When W5 cluster on Mo(110) (minimum-energy piled-up or vertical arrangement) is calculated with r²SCAN+rVV10, the shortest intracluster W–W distance is 2.41 Å, the shortest bond length to surface Mo is 2.51 Å, the Σq_Bader over the cluster atoms is -0.21 e, the total Hirshfeld spin moment of the cluster is 0.3 μ_B and the cluster adhesion energy referenced to the unrelaxed gas-phase cluster in its supported shape (positive means bound) is 18.10 eV.
When W4 cluster on Cu(100) (minimum-energy piled-up or vertical arrangement) is calculated with r²SCAN+rVV10, the shortest intracluster W–W distance is 2.43 Å, the shortest bond length to surface Cu is 2.46 Å, the Σq_Bader over the cluster atoms is 0.92 e, the total Hirshfeld spin moment of the cluster is 0.5 μ_B and the cluster adhesion energy referenced to the unrelaxed gas-phase cluster in its supported shape (positive means bound) is 9.48 eV.
When W_5 cluster on the clean α-MoO₃(010) surface (minimum-energy piled-up or vertical arrangement) is calculated with r²SCAN+rVV10 (remark: may include a change of the surface itself; an atom lies within the surface), the shortest intracluster W–W distance is 2.43 Å, the shortest bond length to surface O is 1.89 Å, the Σq_Bader over the cluster atoms is 6.14 e, the total Hirshfeld spin moment of the cluster is 0.2 μ_B and the cluster adhesion energy referenced to the unrelaxed gas-phase cluster in its supported shape (positive means bound) is 20.35 eV.
We ran r²SCAN+rVV10 on tungsten cluster (n = 6) on a bare monoclinic-phase HfO₂(-111) substrate (most stable isomer lying flat on the surface) and found that its shortest intracluster W–W distance is 2.30 Å, its shortest bond length to surface O is 1.97 Å, its Σq_Bader over the cluster atoms is 0.98 e, its total Hirshfeld spin moment of the cluster is 1.7 μ_B and its cluster adhesion energy referenced to the unrelaxed gas-phase cluster in its supported shape (positive means bound) is 10.41 eV.